Computed values

Calculations on N on O's site in amorphous In-Ga-Zn oxide (In:Ga:Zn = 2:3:1) (at an O site originally bonded to Ga at 1.91 Å, Zn at 1.95 Å, Zn at 1.98 Å, In at 2.20 Å) with HSE06 (relaxed in HSE06) (remark: a learned potential made the glass; not checked against measurements, and a related check on crystals missed; one site in one model; includes a lasting rearrangement of the glass) yield an effective correlation energy U of -0.68 eV. Calculations on a shorted capacitor of tetragonal (P4mm) PbTiO3 (001) between Rh-ended RhAl(001) electrodes (16 cation planes thick, ending in TiO2 below and PbO above, CsCl-type RhAl strained to fit the film, abrupt single-domain model, polarized away from the top interface, at the interface that the polarization points toward) with r2SCAN+rVV10 (remark: not checked against measurements; the electrode is strained by up to 7.8%) yield an areal density of contacts from the film's O to the electrode's Rh of 13.3 per nm², a shortest length of contacts from the film's O to the electrode's Rh of 2.15 Å, a mean length of contacts from the film's O to the electrode's Rh of 2.15 Å, an areal density of contacts from the film's Ti to the electrode's Rh of 26.6 per nm², a shortest length of contacts from the film's Ti to the electrode's Rh of 2.72 Å and a mean length of contacts from the film's Ti to the electrode's Rh of 2.73 Å.